First-principles data

Compound  Symmetry  System  Method  Remark  Result
m-HfO2  -  copper in an interstitial position, charge +2, spin 1/2, about Ci symmetry, nucleus: Cu with 4 O at 1.90 to 1.91 Å and 2 Hf at 2.55 Å, part of the defect and with the most spin  PBEsol on HSE06 geometries  transition-metal guests' couplings missed their lab check; the orbital term is left out, and may be large  axial ⁶³Cu hyperfine coupling b (A∥ = a + 2b) -204 MHz
H_i in a-In-Ga-Zn-O (In:Ga:Zn = 3:1:2)  -  simulation cell of 168 atoms, sample ID 6  HSE06 + transition-state theory with r2SCAN prefactors  a learned potential made the glass; the activation energy is too high, to judge by measurements; the highest saddle's energy is only estimated; corrected for the glass's own relaxation  log10 of the defect's diffusivity in cm²/s (charge +1, at 100 °C) -16.4; log10 of the defect's diffusivity in cm²/s (charge +1, at 200 °C) -13.4; log10 of the defect's diffusivity in cm²/s (charge +1, at 300 °C) -11.5; log10 of the defect's diffusivity in cm²/s (charge +1, at 400 °C) -10.1
P-4m2 Si3Ge doped with 1.5×10²¹ cm⁻³ Ga (12.5% of the Ge sites)  -  ordered-alloy model without spin-orbit coupling, periodic arrangement of neutral dopant atoms, undoped bulk r2SCAN cell dimensions  TASK on r2SCAN geometries  not checked against measurements  band velocity relative to the undoped band's (corrected for the array's band folding, at the Fermi surface) 1; spectral weight kept by the unfolded band (at the Fermi surface) 85 %; share of the band on Ga (at the Fermi surface) 9.2 %; share of the band on the replaced atom before doping (at the Fermi surface) 4.3 %
Mo atom adsorbed on the (211) surface of bcc Mo  -  bigger slab supercell, 165 atomic sites, without reconstruction  RPBE  the same calculation in r2SCAN missed its lab check  migration barrier (along [-111]) 0.64 eV; migration barrier (across [-111]) 1.16 eV
densified non-crystalline SiO2  -  reaction Si-O + HF → Si-F + H-O of one molecule with one Si-O bond, molecular precursor state at one 123° Si–O–Si bridge selected for a low transition state, bond to be broken 1.65 Å, 4 O on the attacked Si, 2 Si on the leaving O  r2SCAN+rVV10  the glass is a bond-switching model  Bader charge of the attacked Si 3.26 e; Bader charge of the leaving O -1.62 e; Bader charge of the molecule's F -0.80 e; Bader charge of the transferred H 0.75 e
rhombohedral ZnInGaO4  R3m  boron atom occupying a gallium lattice site, ordered host, defect in charge state 0  DFT (r2SCAN)  -  on-site force constant of B (softest direction) 19.0 eV/Å²; on-site force constant of B (intermediate direction) 19.0 eV/Å²; on-site force constant of B (stiffest direction) 24.1 eV/Å²
gaseous GeMe3(OCH2CF3)  -  name: trimethyl(2,2,2-trifluoroethoxy)germane  binary-encounter-Bethe (BEB) theory on Hartree-Fock orbitals with an ωB97M-V threshold  not checked against measurements  total electron-impact ionization cross section at 10 eV 0.0174 Å²; total electron-impact ionization cross section at 12 eV 0.314 Å²; total electron-impact ionization cross section at 15 eV 1.22 Å²; total electron-impact ionization cross section at 20 eV 4.59 Å²; total electron-impact ionization cross section at 30 eV 10.7 Å²; total electron-impact ionization cross section at 50 eV 16.7 Å²
interstitial H near the interface of amorphous HfO2 on amorphous SiO2  -  2.5 Å into the amorphous SiO2 from interface 2, bonded to 1 O at charge +1, bonded to 1 Si at charge -1  hybrid DFT (HSE06)  one site in one model  net spin moment (charge state -1) 0.00 μB; length of the H atom's shortest bond, to Si (charge state -1) 1.455 Å; intrinsic atomic orbital (IAO) charge of the H atom (charge state -1) -0.18 e
gas-phase dissociative ionization e⁻ + In(CH2Ph)Cl2 → In(CH2Ph)Cl + Cl⁺ + 2 e⁻  -  -  PBE0-D3(BJ)//ωB97X-D3(BJ)  not checked against measurements  thermochemical threshold energy at 0 K 16.66 eV
diffusion of the Co self-interstitial in bulk fluorite CoSi2  -  -  RPBE  not checked against measurements  migration barrier 2.33 eV
tetragonal CuAl2  I4/mcm  boron in an interstitial position, B2H6/H2 atmosphere at 1 bar per gas, in the absence of compound formation  RPBE on rescaled r2SCAN geometries  not checked against measurements  log10 of the solubility in B atoms per host atom (100 °C) -7.2
bare Cu(100)  -  reaction HfCl4 → HfCl3* + Cl*, 1.01 nm² cell, gas at 10 Pa  transition-state theory on r2SCAN+rVV10  this method missed its lab check on sticking probabilities; the product can fall back, so it assumes a further step that takes 1 s  log10 of the net rate per site in s⁻¹, ignoring competing reactions (150 °C) -2.1; log10 of the net rate per site in s⁻¹, ignoring competing reactions (250 °C) -1.5; log10 of the net rate per site in s⁻¹, ignoring competing reactions (350 °C) -1.4; log10 of the net rate per site in s⁻¹, ignoring competing reactions (450 °C) -2.5
a free-standing (011) film of 8 cation layers cut from polar orthorhombic (Pca21) ZrO2  -  polar axis c, with 4 H2O taken up on each face and 1 × (H⁺ taken off on the positive face and H⁺ added on the negative face) per 38 Å² cell  r2SCAN on r2SCAN+rVV10 geometries  not checked against measurements; some molecules are loosely bound and turn easily; sensitive to the arrangement of H  vacuum level at the polarization's positive face minus that at its negative face 0.94 eV
gaseous Co(CO)3⁻  -  singlet, anion of: tricarbonylcobalt  ωB97X-D3(BJ)  -  Hirshfeld charge on the Co atom -0.20 e; Hirshfeld charge on each carbonyl ligand -0.27 e
gas-phase protolytic ligand exchange between MoCl5 and (CH3)2NNH2 forming Mo(CH3N(CH3)NH)Cl4 and HCl  -  -  ωB97X-D3(BJ)  -  Mo-N distance (new bond in the first product) 1.86 Å; Mo-N Mayer bond order (new bond in the first product) 1.65; Hirshfeld charge on the Mo in the first product 0.66 e; H-Cl distance (new bond in the second product) 1.28 Å; H-Cl Mayer bond order (new bond in the second product) 0.99
elementary step Rh(CH2CHCH2)(CO)2* + O* → Rh(CH2CHCH)(CO)2* + OH* on Rh(111)  -  -  harmonic transition-state theory on rev-vdW-DF2  this method missed its lab check on barriers  log10 of the forward rate constant in s⁻¹ (200 °C, per site at unit coverages) -0.8; log10 of the forward rate constant in s⁻¹ (300 °C, per site at unit coverages) 1.5; log10 of the forward rate constant in s⁻¹ (400 °C, per site at unit coverages) 3.2; log10 of the backward rate constant in s⁻¹ (300 °C, per site at unit coverages) 2.2
α-Si3N4  -  iridium atom occupying a silicon lattice site, Wyckoff 6c, CN = 4 (N), d_avg = 1.74 Å  r2SCAN with HSE06 band edges  such peaks were too low in GaN  emission peak if radiative (hole capture at charge -1) 2.56 eV
aqueous [Cr(NH3)5(H2O)]³⁺  -  octahedral, quartet  ωB97M-V/SMD//B3LYP-D4 with no outer waters  -  intrinsic atomic orbital charge on Cr 1.50 e; mean intrinsic atomic orbital charge per ammonia ligand 0.26 e; intrinsic atomic orbital charge on the water ligand 0.19 e; intrinsic atomic orbital charge on the most positive H 0.449 e; spin population on Cr 3.09
amorphous In-Ga-Zn-O (In:Ga:Zn = 1:2:1)  -  Ga atom (bonded to 5 O at 1.90 to 1.95 Å), undefected host, quenched structure no. 3  HSE06 on r2SCAN geometries  such values missed their lab check; a learned potential made the glass  quadrupole coupling C_Q of ⁷¹Ga 23.4 MHz
monoclinic HfZrO4  Pc  silver atom occupying a hafnium lattice site, atomically ordered alloy, global-minimum geometry for each charge state q  hybrid DFT (HSE06)  not checked against measurements  transition level above valence band (-1/-2) 1.79 eV; pressure coefficient of the transition level's height above the valence band (-1/-2) 31 meV/GPa; pressure coefficient of the transition level's depth below the conduction band (-1/-2) -20 meV/GPa
[Cd(OH)3(H2O)]⁻ dissolved in water  -  distorted tetrahedral, singlet  ωB97M-V/SMD//B3LYP-D4 with no outer waters  -  HOMO energy -9.732 eV; LUMO energy (may be a diffuse state) 0.625 eV; continuum solvation energy -354.4 kJ/mol; dipole moment (about the center of mass) 8.22 D
SiGe (F-43m) with Al on 6.25% of the Ge sites (1.5×10²¹ cm⁻³)  -  ordered alloy, periodic array of neutral dopants, at the undoped r2SCAN lattice, no spin-orbit coupling  DFT (r2SCAN)  not checked against measurements  dopant scattering potential for holes (rms matrix element times cell volume, between states 0.80 Å⁻¹ apart and 0.36 eV from the band edge) 82 eV Å³
α-Al2O3 (surface orientation (0001), no adsorbates)  -  ordered monolayer of the alcohol C8H18O (R-OH → RO* + H*, R = octyl, H* on a surface anion), 2.56 molecules/nm², 1 per cell  BEEF-vdW on rev-vdW-DF2 geometries  this kind of calculation missed its lab check; such changes were mostly too negative  change in work function on coating (the step in the vacuum level, with no band bending) 1.12 eV
clean AlN(0001)-(2×2) with Al adatoms  -  reaction GeH4(g) → GeH3* + H* (dissociative adsorption; GeH3 goes to the Al rest atom and H to the Al adatom) at an adatom and the nearest rest atom (bare Al and bare Al), A = 1.00 nm² per surface cell  r2SCAN+rVV10  not checked against measurements  adsorption energy before reaction (negative if bound) -0.53 eV